monolayer MoTe2 with an adsorbed Pt_5 cluster, lowest-energy geometry found, no chemical reaction with the support; rev-vdW-DF2 (remark: the same calculation in r2SCAN+rVV10 missed its lab check; the program warned about an electronic state); binding energy per atom against free atoms (positive if bound): 4.09 eV
Ni_4 on unpassivated Si(100) p(2×2) (buckled-dimer reconstruction), lowest-energy geometry found, no chemical reaction with the support; HSE06+D3(BJ)//r²SCAN+rVV10 (remark: the same calculation in r2SCAN+rVV10 missed its lab check; an atom lies within the surface; the lowest form lies wholly beneath the top layer; rests on an intact structure that is metastable against reacting with the surface; the flat form may be barely stable, or a saddle; the flat form isn't level); binding energy per atom against free atoms (positive if bound): 3.82 eV